Computed values

Within AM05+SOC, Na2Zn2GeSn (P-6m2, No. 187) (remark: doubtful) is found to have an electronic DOS in a window of about ±0.2 eV centered on the Fermi energy of 0.342 states/eV per atom.

Within WC, MgTi2Sn (P4/mmm) is found to have an electronic DOS in a window of about ±0.2 eV centered on the Fermi energy of 1.021 states/eV per atom and a Fermi velocity averaged over the Fermi surface of 3.056 10⁵ m/s.